DFT results

With GGA-PBEsol, we obtain for neutral C_Si (4-fold site) in Si5C3 [I-42m, tetragonal] (32-atom cell, C-rich) an E_f of -1.28 eV. Calculations on a neutral Zn vacancy (next to 12 Zn) in RhZn7 [Fm-3m] (32-atom cell, Rh-rich) with MACE-MPA-0 (machine-learned potential) yield an E_f of -0.33 eV. Calculations on neutral V_Al in Al2Cu3Au [C2/c, monoclinic] (48-atom cell, from the pure elements) with HSE06 (remark: doubtful: it includes the strain energy of another functional's geometry) yield an E_f of 1.34 eV. Calculations on a neutral Sb vacancy (site 1 of 2) in Sb2SnSe5 [P1] (32-atom cell, from the pure elements) with HSE06+D3(BJ) (remark: doubtful: it includes the strain energy of another functional's geometry) yield an E_f of 1.65 eV.